Simulation summary

Rh3IrMo4 (I4/mmm) by LDA (remark: doubtful: it includes the strain energy of another functional's geometry) → energy of mixing from MoIr and MoRh in the P4/mmm structure -3.259 meV/atom